DFT results

## O_Al defect 4.1 Å beneath the Al/Co-terminated (110) surface of CoAl, structural relaxation displaces oxygen from the site
RPBE on rescaled rev-vdW-DF2 geometries results
remark: the same calculation in rev-vdW-DF2 missed its lab check on pure metals
substitution energy (O taken from gaseous H2O minus H2, Al returned to solid Al): 4.73 eV

## As in place of one Si atom 2.5 Å below the Si-terminated tetragonal WSi2(112) surface
rev-vdW-DF2 results
remark: this method missed its lab check on pure metals
substitution energy (As taken from gaseous AsH3 minus 3/2 H2, Si returned to solid Si): -0.02 eV
segregation energy (from the like site 4.4 Å deep, negative if this site is favored): 0.08 eV

## substitutional Pt at the Cu site 3.5 Å below the Al-terminated θ-CuAl$_2$(001) surface
rev-vdW-DF2 results
remark: this method missed its lab check on pure metals
substitution energy (Pt taken from solid Pt, Cu returned to solid Cu): -1.82 eV

## single As dopant replacing a host atom 4.6 Å under the Ru(10$\bar{1}$0) surface
RPBE on rescaled rev-vdW-DF2 geometries results
remark: the same calculation in rev-vdW-DF2 missed its lab check on pure metals
substitution energy (As taken from gaseous AsH3 minus 3/2 H2, Ru returned to solid Ru): 0.53 eV